Simulation summary

[r2SCAN with HSE06 band edges] disilicon dinitride oxide in Cmc2_1, orthorhombic, Re at the Si position (ReSi) (remark: a charge may not be stable; the carriers may be the host's own; a further charge may be stable): lowest stable charge = -4 e
[ωB97M-V//ωB97X-D3(BJ)] gaseous GaH2(NH2), name: amidodihydridogallium (remark: not checked against measurements; the ion is at best metastable): adiabatic electron affinity = -0.19 eV, anion vertical detachment energy = 0.57 eV